When a single Sn adatom on one-layer MoS2 is calculated with r²SCAN+rVV10 (remark: functionals disagree on its spin), the distance to the nearest S atom (at the easiest hop's saddle) is 2.68 Å, the height above the clean surface's outermost atom (at the easiest hop's saddle) is 2.21 Å, the Bader charge (at the easiest hop's saddle) is 0.61 e and the magnitude of its Hirshfeld spin moment (at the easiest hop's saddle) is 0.91 μB.
We ran r²SCAN+rVV10 on a single Cu atom adsorbed on monolayer 1T-HfS2 (remark: may depend on the cell and k-mesh) and found that its distance to the nearest S atom (at its lowest site) is 2.20 Å, its height above the clean surface's outermost atom (at its lowest site) is 0.50 Å, its Bader charge (at its lowest site) is 0.49 e and its magnitude of its Hirshfeld spin moment (at its lowest site) is 0.01 μB.
We ran r²SCAN+rVV10 on a single Cu adatom on Cu(100) at an S coverage of 0.25 ML (remark: the added element's arrangement is assumed) and found that its distance to the nearest S atom (at its lowest site) is 2.30 Å, its height above the clean surface's outermost atom (at its lowest site) is 0.28 Å, its Bader charge (at its lowest site) is 0.40 e and its magnitude of its Hirshfeld spin moment (at its lowest site) is 0.00 μB.